r2SCAN predicts that AlPdTi2 [#65] has an imaginary part of the interband dielectric function at 3 eV of 13 and an imaginary part of the interband dielectric function at 5 eV of 8.1. r2SCAN+rVV10 gives BiSnLa4Te2 [#10] an imaginary part of the interband dielectric function at 0.5 eV of 0.98, an imaginary part of the interband dielectric function at 0.75 eV of 1.1, an imaginary part of the interband dielectric function at 1 eV of 3.9, an imaginary part of the interband dielectric function at 1.25 eV of 8.0, an imaginary part of the interband dielectric function at 1.5 eV of 8.6 and an imaginary part of the interband dielectric function at 2 eV of 8.9. r2SCAN gives Ca2Pd3 [Immm] an imaginary part of the interband dielectric function at 0.5 eV of 59, an imaginary part of the interband dielectric function at 0.75 eV of 27, an imaginary part of the interband dielectric function at 1 eV of 20, an imaginary part of the interband dielectric function at 1.25 eV of 14, an imaginary part of the interband dielectric function at 1.5 eV of 13 and an imaginary part of the interband dielectric function at 2 eV of 12. r2SCAN predicts that Sr2RhPd3Ga4 [P-4m2] has an imaginary part of the interband dielectric function at 0.5 eV of 89, an imaginary part of the interband dielectric function at 0.75 eV of 73, an imaginary part of the interband dielectric function at 1 eV of 38, an imaginary part of the interband dielectric function at 1.25 eV of 32, an imaginary part of the interband dielectric function at 1.5 eV of 22 and an imaginary part of the interband dielectric function at 2 eV of 14. r2SCAN gives SnPt2Ba [#59] an imaginary part of the interband dielectric function at 3 eV of 7.5 and an imaginary part of the interband dielectric function at 5 eV of 5.9. r2SCAN+rVV10 gives LaGa2Bi [P4/mmm] an imaginary part of the interband dielectric function at 0.5 eV of 130, an imaginary part of the interband dielectric function at 0.75 eV of 85, an imaginary part of the interband dielectric function at 1 eV of 54, an imaginary part of the interband dielectric function at 1.25 eV of 41, an imaginary part of the interband dielectric function at 1.5 eV of 34 and an imaginary part of the interband dielectric function at 2 eV of 20. r2SCAN gives ordered SrIn0.5Al0.5 [#123] an imaginary part of the interband dielectric function at 3 eV of 5.1 and an imaginary part of the interband dielectric function at 5 eV of 5.1. r2SCAN+rVV10 predicts that TaTi3Te8 [#166] has an imaginary part of the interband dielectric function at 3 eV of 8.6 and an imaginary part of the interband dielectric function at 5 eV of 7.7. r2SCAN+rVV10 gives LaCaSb4 [#65] an imaginary part of the interband dielectric function at 0.5 eV of 15, an imaginary part of the interband dielectric function at 0.75 eV of 30, an imaginary part of the interband dielectric function at 1 eV of 27, an imaginary part of the interband dielectric function at 1.25 eV of 12, an imaginary part of the interband dielectric function at 1.5 eV of 8.8 and an imaginary part of the interband dielectric function at 2 eV of 8.2. r2SCAN gives SrZn2Al3 [P6/mmm] an imaginary part of the interband dielectric function at 3 eV of 14 and an imaginary part of the interband dielectric function at 5 eV of 3.4. r2SCAN gives Sn4Ag2Ca3 [#12] an imaginary part of the interband dielectric function at 0.5 eV of 16, an imaginary part of the interband dielectric function at 0.75 eV of 8.8, an imaginary part of the interband dielectric function at 1 eV of 9.5, an imaginary part of the interband dielectric function at 1.25 eV of 11, an imaginary part of the interband dielectric function at 1.5 eV of 14 and an imaginary part of the interband dielectric function at 2 eV of 16. r2SCAN gives AuCu4Ni [#12] an imaginary part of the interband dielectric function at 0.5 eV of 57, an imaginary part of the interband dielectric function at 0.75 eV of 29, an imaginary part of the interband dielectric function at 1 eV of 28, an imaginary part of the interband dielectric function at 1.25 eV of 30, an imaginary part of the interband dielectric function at 1.5 eV of 24 and an imaginary part of the interband dielectric function at 2 eV of 16. r2SCAN predicts that AlCuLa4 [#11] has an imaginary part of the interband dielectric function at 0.5 eV of 80, an imaginary part of the interband dielectric function at 0.75 eV of 58, an imaginary part of the interband dielectric function at 1 eV of 47, an imaginary part of the interband dielectric function at 1.25 eV of 41, an imaginary part of the interband dielectric function at 1.5 eV of 36 and an imaginary part of the interband dielectric function at 2 eV of 23. r2SCAN gives Ag5SF5 [#12] an imaginary part of the interband dielectric function at 0.5 eV of 9.3, an imaginary part of the interband dielectric function at 0.75 eV of 3.1, an imaginary part of the interband dielectric function at 1 eV of 4.8, an imaginary part of the interband dielectric function at 1.25 eV of 7.1, an imaginary part of the interband dielectric function at 1.5 eV of 6.4 and an imaginary part of the interband dielectric function at 2 eV of 6.1. r2SCAN+rVV10 predicts that LaSn2Se4 [Cmcm] has an imaginary part of the interband dielectric function at 3 eV of 13 and an imaginary part of the interband dielectric function at 5 eV of 9.3. r2SCAN predicts that TaTi2Hf [#123] has an imaginary part of the interband dielectric function at 0.5 eV of 61, an imaginary part of the interband dielectric function at 0.75 eV of 48, an imaginary part of the interband dielectric function at 1 eV of 56, an imaginary part of the interband dielectric function at 1.25 eV of 36, an imaginary part of the interband dielectric function at 1.5 eV of 24 and an imaginary part of the interband dielectric function at 2 eV of 12. r2SCAN gives Y3CuGa3Sn2 [P-62m] an imaginary part of the interband dielectric function at 0.5 eV of 25, an imaginary part of the interband dielectric function at 0.75 eV of 19, an imaginary part of the interband dielectric function at 1 eV of 27, an imaginary part of the interband dielectric function at 1.25 eV of 36, an imaginary part of the interband dielectric function at 1.5 eV of 35 and an imaginary part of the interband dielectric function at 2 eV of 24. r2SCAN predicts that Ga3IrBa [#221] has an imaginary part of the interband dielectric function at 0.5 eV of 26, an imaginary part of the interband dielectric function at 0.75 eV of 19, an imaginary part of the interband dielectric function at 1 eV of 14, an imaginary part of the interband dielectric function at 1.25 eV of 15, an imaginary part of the interband dielectric function at 1.5 eV of 11 and an imaginary part of the interband dielectric function at 2 eV of 16. r2SCAN gives Y2LaP3 [#164] an imaginary part of the interband dielectric function at 0.5 eV of 0.50, an imaginary part of the interband dielectric function at 0.75 eV of 6.9, an imaginary part of the interband dielectric function at 1 eV of 9.9, an imaginary part of the interband dielectric function at 1.25 eV of 9.6, an imaginary part of the interband dielectric function at 1.5 eV of 9.5 and an imaginary part of the interband dielectric function at 2 eV of 9.3. r2SCAN predicts that Al5Cu6Y [#70] has an imaginary part of the interband dielectric function at 0.5 eV of 67, an imaginary part of the interband dielectric function at 0.75 eV of 50, an imaginary part of the interband dielectric function at 1 eV of 43, an imaginary part of the interband dielectric function at 1.25 eV of 40, an imaginary part of the interband dielectric function at 1.5 eV of 32 and an imaginary part of the interband dielectric function at 2 eV of 25. r2SCAN predicts that PdGe2 [Cmce] has an imaginary part of the interband dielectric function at 0.5 eV of 59, an imaginary part of the interband dielectric function at 0.75 eV of 39, an imaginary part of the interband dielectric function at 1 eV of 37, an imaginary part of the interband dielectric function at 1.25 eV of 33, an imaginary part of the interband dielectric function at 1.5 eV of 28 and an imaginary part of the interband dielectric function at 2 eV of 29. r2SCAN predicts that GaRhV [#194] has an imaginary part of the interband dielectric function at 0.5 eV of 43, an imaginary part of the interband dielectric function at 0.75 eV of 57, an imaginary part of the interband dielectric function at 1 eV of 43, an imaginary part of the interband dielectric function at 1.25 eV of 44, an imaginary part of the interband dielectric function at 1.5 eV of 35 and an imaginary part of the interband dielectric function at 2 eV of 32. r2SCAN predicts that Pd8LaCaB2 [#191] has an imaginary part of the interband dielectric function at 0.5 eV of 80, an imaginary part of the interband dielectric function at 0.75 eV of 44, an imaginary part of the interband dielectric function at 1 eV of 27, an imaginary part of the interband dielectric function at 1.25 eV of 21, an imaginary part of the interband dielectric function at 1.5 eV of 20 and an imaginary part of the interband dielectric function at 2 eV of 16. r2SCAN gives NiAs-type chromium monotelluride an imaginary part of the interband dielectric function at 0.5 eV of 44, an imaginary part of the interband dielectric function at 0.75 eV of 25, an imaginary part of the interband dielectric function at 1 eV of 12, an imaginary part of the interband dielectric function at 1.25 eV of 8.7, an imaginary part of the interband dielectric function at 1.5 eV of 6.0 and an imaginary part of the interband dielectric function at 2 eV of 3.9. r2SCAN gives PdNiS2 [#115] an imaginary part of the interband dielectric function at 0.5 eV of 1.7, an imaginary part of the interband dielectric function at 0.75 eV of 1.5, an imaginary part of the interband dielectric function at 1 eV of 5.0, an imaginary part of the interband dielectric function at 1.25 eV of 11, an imaginary part of the interband dielectric function at 1.5 eV of 14 and an imaginary part of the interband dielectric function at 2 eV of 18. r2SCAN gives Y4NSeS2 [#10] an imaginary part of the interband dielectric function at 0.5 eV of 33, an imaginary part of the interband dielectric function at 0.75 eV of 29, an imaginary part of the interband dielectric function at 1 eV of 20, an imaginary part of the interband dielectric function at 1.25 eV of 16, an imaginary part of the interband dielectric function at 1.5 eV of 13 and an imaginary part of the interband dielectric function at 2 eV of 6.9. r2SCAN predicts that Sn2Au9La [#166] has an imaginary part of the interband dielectric function at 3 eV of 13 and an imaginary part of the interband dielectric function at 5 eV of 6.8. r2SCAN gives Ga4Zn3AgBa2 [#115] an imaginary part of the interband dielectric function at 0.5 eV of 58, an imaginary part of the interband dielectric function at 0.75 eV of 30, an imaginary part of the interband dielectric function at 1 eV of 25, an imaginary part of the interband dielectric function at 1.25 eV of 26, an imaginary part of the interband dielectric function at 1.5 eV of 23 and an imaginary part of the interband dielectric function at 2 eV of 14. r2SCAN+rVV10 predicts that SnSe3 [P21/m] has an imaginary part of the interband dielectric function at 0.5 eV of 24, an imaginary part of the interband dielectric function at 0.75 eV of 28, an imaginary part of the interband dielectric function at 1 eV of 34, an imaginary part of the interband dielectric function at 1.25 eV of 24, an imaginary part of the interband dielectric function at 1.5 eV of 19 and an imaginary part of the interband dielectric function at 2 eV of 16. r2SCAN gives Au3ScY2 [#123] an imaginary part of the interband dielectric function at 3 eV of 7.8 and an imaginary part of the interband dielectric function at 5 eV of 6.8. r2SCAN predicts that ZnPtSr3 [#11] has an imaginary part of the interband dielectric function at 0.5 eV of 48, an imaginary part of the interband dielectric function at 0.75 eV of 25, an imaginary part of the interband dielectric function at 1 eV of 18, an imaginary part of the interband dielectric function at 1.25 eV of 15, an imaginary part of the interband dielectric function at 1.5 eV of 12 and an imaginary part of the interband dielectric function at 2 eV of 7.1. r2SCAN gives Fe3Sn [Pmmn] an imaginary part of the interband dielectric function at 0.5 eV of 74, an imaginary part of the interband dielectric function at 0.75 eV of 45, an imaginary part of the interband dielectric function at 1 eV of 29, an imaginary part of the interband dielectric function at 1.25 eV of 21, an imaginary part of the interband dielectric function at 1.5 eV of 17 and an imaginary part of the interband dielectric function at 2 eV of 16.